Cd$_{8}$Sn$_{4}$Ge$_{3}$SiP$_{16}$ in I-4, tetragonal / r²SCANh / calculated E$_{g}$ (with SOC) 1.65 eV / crystal density 4.64 g/cm3 / formation energy ΔE$_{cp}$ relative to the most competing phases 4 meV/atom
Al$_{2}$GeS (110) surface in I-42d, tetragonal / the study of adsorption in HSE06 (starting from r²SCAN's structures) / E$_{ads}$ of CO (HSE06) -0.48 eV